Calculated properties

Au2HfTe3 (C2/m) was studied in r2SCAN+rVV10, where its elastic stiffness C11 equals 105 GPa, its elastic stiffness C12 equals 33.9 GPa, its elastic stiffness C13 equals 26.4 GPa, its elastic stiffness C22 equals 89.0 GPa, its elastic stiffness C23 equals 37.4 GPa and its elastic stiffness C33 equals 77.0 GPa.